Simulation summary

Task: estimate the transition-state theory on r2SCAN+rVV10 result for the etch step H2O2(g) → H2O (near the surface, with no covalent bond to it) + O (on a further Si and a further H), with the surface's Si-H parted (the first reaction of H2O2 near the Si-H end group's bond of (*Si)3SiH) on Si(111) with one H on each top Si atom (1.15 nm² slab cell) (remark: this method missed its lab check on barriers; another bond may react more easily).
Answer: log10 of the rate of crossing the barrier in s⁻¹ (from the gas at 1 Torr, per free site, 25 °C) -8.9, log10 of the rate of crossing the barrier in s⁻¹ (from the gas at 1 Torr, per free site, 250 °C) -3.7, log10 of the rate of crossing the barrier in s⁻¹ (from the gas at 1 Torr, per free site, 600 °C) -0.7, log10 of the rate constant of crossing the barrier in s⁻¹ (from the adsorbed state, 25 °C) -1.7 and log10 of the rate constant of crossing the barrier in s⁻¹ (from the adsorbed state, 250 °C) 4.4

Task: estimate the transition-state theory on HSE06-D3(BJ)//r2SCAN+rVV10 with a ωB97M-V cluster correction result for the etch step (*O)SiF3 + CH3F(g) → *OCH3 + SiF4(g) (CH3F breaking the last Si-O back bond; once the site has reacted with 1 HF) on SiO₂ (amorphous, F coverage 4.1 nm⁻²) (surface Si with pre-reaction bonds to F of 1.56, 1.57 and 1.57 Å and to O of 1.61 Å, of which the 1.61 Å one breaks, lateral cell area 1.45 nm²) (remark: r2SCAN+rVV10 missed its lab check on barriers; one patch of a glass that a learned potential made; one site of one small amorphous model; the surface is metastable, as it has a lower form).
Answer: log10 of the rate of crossing the barrier in s⁻¹ (from the gas at 1 Torr, per free site, 25 °C) -36.4, log10 of the rate of crossing the barrier in s⁻¹ (from the gas at 1 Torr, per free site, 250 °C) -20.2, log10 of the rate of crossing the barrier in s⁻¹ (from the gas at 1 Torr, per free site, 600 °C) -11.3, log10 of the rate constant of crossing the barrier in s⁻¹ (from the adsorbed state, 25 °C) -28.9 and log10 of the rate constant of crossing the barrier in s⁻¹ (from the adsorbed state, 250 °C) -11.9

Task: estimate the transition-state theory on HSE06-D3(BJ)//r2SCAN+rVV10 result for the reaction SiCl4(g) → SiCl3* + Cl* (dissociative adsorption; SiCl3 goes to the Ge atom and Cl to the Si atom) at the two atoms of one dimer (bare Si and bare Ge) on otherwise H-covered Si(001) with a (2×1) reconstruction (in-plane supercell area 2.36 nm²) (remark: r2SCAN+rVV10 missed its lab check on barriers).
Answer: log10 of the rate of crossing the barrier in s⁻¹ (from the gas at 1 Torr, per free site, 400 °C) 2.4, log10 of the rate of crossing the barrier in s⁻¹ (from the gas at 1 Torr, per free site, 600 °C) 2.3, log10 of the rate of crossing the barrier in s⁻¹ (from the gas at 1 Torr, per free site, 800 °C) 2.2, log10 of the rate of crossing the barrier in s⁻¹ (from the gas at 1 Torr, per free site, 1000 °C) 2.2, log10 of the rate constant of crossing the barrier in s⁻¹ (from the adsorbed state, 400 °C) 9.3 and log10 of the rate constant of crossing the barrier in s⁻¹ (from the adsorbed state, 600 °C) 9.9

Task: estimate the transition-state theory on ωB97M-V//r2SCAN+rVV10 result for the reaction N-Si(SiCl3)Cl2* + H → N-Si(SiCl3)Cl* + HCl (ligand's removal by a hydrogen atom; following N-H* + Si2Cl6 → N-Si(SiCl3)Cl2* + HCl; the grafted Si is bonded to one NH of the surface; SiCl3 = trichlorosilyl) on β-Si3N4(0001) with 6.0 NH2 and 6.0 NH per nm² (1.50 nm² cell) (remark: not checked against measurements).
Answer: log10 of the rate of crossing the barrier in s⁻¹ (from the gas at 1 Torr, per free site, 100 °C) -6.0, log10 of the rate of crossing the barrier in s⁻¹ (from the gas at 1 Torr, per free site, 200 °C) -3.6, log10 of the rate of crossing the barrier in s⁻¹ (from the gas at 1 Torr, per free site, 300 °C) -2.0 and log10 of the rate of crossing the barrier in s⁻¹ (from the gas at 1 Torr, per free site, 400 °C) -0.9

Task: estimate the transition-state theory on RPBE//r2SCAN+rVV10 result for the etch step SF6(g) → 5 F (each on 3 Nb) + SF (on 3 Nb) (SF6 breaking its S-F bond) on clean Nb(110) surface (1.23 nm² slab cell) (remark: not checked against measurements).
Answer: log10 of the rate of crossing the barrier in s⁻¹ (from the gas at 1 Torr, per free site, 600 °C) 1.5

Q: What does transition-state theory on rev-vdW-DF2//r2SCAN+rVV10 give for the reaction O-Si(OEt)3* + H2O → O-Si(OH)(OEt)2* + EtOH (co-reactant's ligand exchange; following O-H* + Si(OEt)4 → O-Si(OEt)3* + EtOH; the grafted Si is bonded to one O of the surface) on a-InGaZnO₄ surface, OH coverage 6.9 nm⁻² (in-plane supercell area 1.16 nm²) (remark: r2SCAN+rVV10 missed its lab check on barriers; one patch of a glass that a learned potential made; the barrier may be largely the molecule's release from another site)?
A: The log10 of the rate of crossing the barrier in s⁻¹ (from the gas at 1 Torr, per free site, 100 °C) is -5.1, the log10 of the rate of crossing the barrier in s⁻¹ (from the gas at 1 Torr, per free site, 200 °C) is -3.9, the log10 of the rate of crossing the barrier in s⁻¹ (from the gas at 1 Torr, per free site, 300 °C) is -3.0, the log10 of the rate of crossing the barrier in s⁻¹ (from the gas at 1 Torr, per free site, 400 °C) is -2.4, the log10 of the rate constant of crossing the barrier in s⁻¹ (from the adsorbed state, 100 °C) is -4.0 and the log10 of the rate constant of crossing the barrier in s⁻¹ (from the adsorbed state, 200 °C) is -0.6.

Task: estimate the transition-state theory on r2SCAN+rVV10 result for the reaction SiCl4(g) → SiCl3* + Cl* (dissociative adsorption) at two neighbouring atoms of a step's edge (bare Si and bare Si) on otherwise H-terminated 4H-SiC(0001̄) with bilayer steps (in-plane supercell area 2.62 nm²) (remark: this method missed its lab check on barriers; a spin crossing wasn't calculated; a structure isn't fully relaxed; its electronic state is in doubt).
Answer: log10 of the rate of crossing the barrier in s⁻¹ (from the gas at 1 Torr, per free site, 1100 °C) 1.8, log10 of the rate of crossing the barrier in s⁻¹ (from the gas at 1 Torr, per free site, 1350 °C) 2.0 and log10 of the rate of crossing the barrier in s⁻¹ (from the gas at 1 Torr, per free site, 1600 °C) 2.2

Q: What does transition-state theory on HSE06-D3(BJ)//r2SCAN+rVV10 give for the reaction SiH3CH3(g) → SiH2CH3* + H* (dissociative adsorption) at the two atoms of one dimer (bare Si and bare Si) on clean Si0.75Ge0.25(001)-2×1 (2.41 nm² cell) (remark: r2SCAN+rVV10 missed its lab check on barriers; one random arrangement of the alloy)?
A: The log10 of the rate of crossing the barrier in s⁻¹ (from the gas at 1 Torr, per free site, 400 °C) is 4.0, the log10 of the rate of crossing the barrier in s⁻¹ (from the gas at 1 Torr, per free site, 600 °C) is 3.6, the log10 of the rate of crossing the barrier in s⁻¹ (from the gas at 1 Torr, per free site, 800 °C) is 3.3, the log10 of the rate of crossing the barrier in s⁻¹ (from the gas at 1 Torr, per free site, 1000 °C) is 3.2, the log10 of the rate constant of crossing the barrier in s⁻¹ (from the adsorbed state, 400 °C) is 9.1 and the log10 of the rate constant of crossing the barrier in s⁻¹ (from the adsorbed state, 600 °C) is 9.8.

Task: estimate the transition-state theory on rev-vdW-DF2//r2SCAN+rVV10 result for the ligand transfer O* + SO2Cl2 → O-SO2Cl* + Cl*, which hands Cl to a top Hf atom (originally bonded to 6 O) on adsorbate-free m-HfO₂(1̄11) (1.31 nm² slab cell) (remark: not checked against measurements; the barrier may be largely the molecule's release from another site; the ligand ends on another atom).
Answer: log10 of the rate of crossing the barrier in s⁻¹ (from the gas at 1 Torr, per free site, 150 °C) 4.5, log10 of the rate of crossing the barrier in s⁻¹ (from the gas at 1 Torr, per free site, 250 °C) 3.7, log10 of the rate of crossing the barrier in s⁻¹ (from the gas at 1 Torr, per free site, 350 °C) 3.2, log10 of the rate constant of crossing the barrier in s⁻¹ (from the adsorbed state, 150 °C) 8.4, log10 of the rate constant of crossing the barrier in s⁻¹ (from the adsorbed state, 250 °C) 9.1 and log10 of the rate constant of crossing the barrier in s⁻¹ (from the adsorbed state, 350 °C) 9.6

Task: estimate the transition-state theory on HSE06-D3(BJ)//r2SCAN+rVV10 with a ωB97M-V cluster correction result for the etch step (*Ge)2(*GeH)GeH + CF2(g) → (*Ge)2GeH-CF2-*GeH (CF2 inserting into the Ge-Ge dimer bond) on H-Ge(100) surface (2×1, 1 H on each dimer atom) (A_cell = 1.28 nm²) (remark: r2SCAN+rVV10 missed its lab check on barriers).
Answer: log10 of the rate of crossing the barrier in s⁻¹ (from the gas at 1 Torr, per free site, 25 °C) -15.9, log10 of the rate of crossing the barrier in s⁻¹ (from the gas at 1 Torr, per free site, 250 °C) -8.5, log10 of the rate of crossing the barrier in s⁻¹ (from the gas at 1 Torr, per free site, 600 °C) -4.4 and log10 of the rate constant of crossing the barrier in s⁻¹ (from the adsorbed state, 25 °C) -7.7

Task: estimate the transition-state theory on r2SCAN+rVV10 result for the reaction SiH4 → SiH3* + H* (dissociative adsorption) on unpassivated TiN(100) surface (in-plane supercell area 1.16 nm²) (remark: this method missed its lab check on barriers; its electronic state is in doubt).
Answer: log10 of the rate of crossing the barrier in s⁻¹ (from the gas at 1 Torr, per free site, 100 °C) 1.0, log10 of the rate of crossing the barrier in s⁻¹ (from the gas at 1 Torr, per free site, 200 °C) 1.4, log10 of the rate of crossing the barrier in s⁻¹ (from the gas at 1 Torr, per free site, 300 °C) 1.7, log10 of the rate of crossing the barrier in s⁻¹ (from the gas at 1 Torr, per free site, 400 °C) 1.9, log10 of the rate constant of crossing the barrier in s⁻¹ (from the adsorbed state, 100 °C) 5.7 and log10 of the rate constant of crossing the barrier in s⁻¹ (from the adsorbed state, 200 °C) 7.3

Q: What does transition-state theory on HSE06-D3(BJ)//r2SCAN+rVV10 give for the etch step *Al + *OH + HF(g) → *Al-F + H2O(g) (HF turning OH into H2O) on AlN(101̄0) with each topmost Al capped by one OH and each topmost N by one H (A_cell = 0.93 nm²) (remark: not checked against measurements; the surface is metastable, as it has a lower form)?
A: The log10 of the rate of crossing the barrier in s⁻¹ (from the gas at 1 Torr, per free site, 600 °C) is 3.9, the log10 of the rate constant of crossing the barrier in s⁻¹ (from the adsorbed state, 25 °C) is 6.6, the log10 of the rate constant of crossing the barrier in s⁻¹ (from the adsorbed state, 250 °C) is 9.0 and the log10 of the rate constant of crossing the barrier in s⁻¹ (from the adsorbed state, 600 °C) is 10.3.

Q: What does transition-state theory on r2SCAN+rVV10 give for the etch step *Ti + *OH + HF(g) → *Ti-F + H2O(g) (HF turning OH into H2O; once the site has reacted with 1 HF) on bare anatase TiO2(101) (1.16 nm² cell) (remark: not checked against measurements; the barrier may be largely the molecule's release from another site; the products lie above the transition state)?
A: The log10 of the rate of crossing the barrier in s⁻¹ (from the gas at 1 Torr, per free site, 600 °C) is 4.9, the log10 of the rate constant of crossing the barrier in s⁻¹ (from the adsorbed state, 25 °C) is 6.8, the log10 of the rate constant of crossing the barrier in s⁻¹ (from the adsorbed state, 250 °C) is 9.5 and the log10 of the rate constant of crossing the barrier in s⁻¹ (from the adsorbed state, 600 °C) is 10.9.

Q: What does transition-state theory on rev-vdW-DF2//r2SCAN+rVV10 give for the etch step ClF3(g) → ClF2 (on 1 O) + F (on 1 Mo) (ClF3 breaking its Cl-F bond) on clean α-MoO₃(010) surface (1.29 nm² slab cell) (remark: not checked against measurements; the slab may be too thin)?
A: The log10 of the rate of crossing the barrier in s⁻¹ (from the gas at 1 Torr, per free site, 25 °C) is -4.2, the log10 of the rate of crossing the barrier in s⁻¹ (from the gas at 1 Torr, per free site, 250 °C) is -2.3, the log10 of the rate of crossing the barrier in s⁻¹ (from the gas at 1 Torr, per free site, 600 °C) is -1.1, the log10 of the rate constant of crossing the barrier in s⁻¹ (from the adsorbed state, 25 °C) is 3.7 and the log10 of the rate constant of crossing the barrier in s⁻¹ (from the adsorbed state, 250 °C) is 6.9.

Task: estimate the transition-state theory on RPBE//r2SCAN+rVV10 result for the reaction PH3(g) → PH2* + H* (dissociative adsorption) at the two atoms of one dimer (bare Ge and bare Ge) on clean Ge₀.₈₇₅Sn₀.₁₂₅(001)-(2×1) surface of a layer commensurate with the germanium lattice (−1.9% in-plane strain) (in-plane supercell area 2.56 nm²) (remark: r2SCAN+rVV10 missed its lab check on barriers; one random arrangement of the alloy).
Answer: log10 of the rate of crossing the barrier in s⁻¹ (from the gas at 1 Torr, per free site, 300 °C) -2.4, log10 of the rate of crossing the barrier in s⁻¹ (from the gas at 1 Torr, per free site, 400 °C) -1.7, log10 of the rate of crossing the barrier in s⁻¹ (from the gas at 1 Torr, per free site, 500 °C) -1.2, log10 of the rate constant of crossing the barrier in s⁻¹ (from the adsorbed state, 300 °C) 5.2, log10 of the rate constant of crossing the barrier in s⁻¹ (from the adsorbed state, 400 °C) 6.3 and log10 of the rate constant of crossing the barrier in s⁻¹ (from the adsorbed state, 500 °C) 7.1

Task: estimate the transition-state theory on r2SCAN+rVV10 result for the etch step HF(g) → F (on 3 Pd) + H (on 3 Pd) (HF breaking its H-F bond) on bare Pd(111) (1.05 nm² cell) (remark: not checked against measurements; r2SCAN+rVV10's magnetism here may be an artefact).
Answer: log10 of the rate of crossing the barrier in s⁻¹ (from the gas at 1 Torr, per free site, 25 °C) -3.7, log10 of the rate of crossing the barrier in s⁻¹ (from the gas at 1 Torr, per free site, 250 °C) -0.7, log10 of the rate of crossing the barrier in s⁻¹ (from the gas at 1 Torr, per free site, 600 °C) 1.1, log10 of the rate constant of crossing the barrier in s⁻¹ (from the adsorbed state, 25 °C) 0.0, log10 of the rate constant of crossing the barrier in s⁻¹ (from the adsorbed state, 250 °C) 4.9 and log10 of the rate constant of crossing the barrier in s⁻¹ (from the adsorbed state, 600 °C) 7.5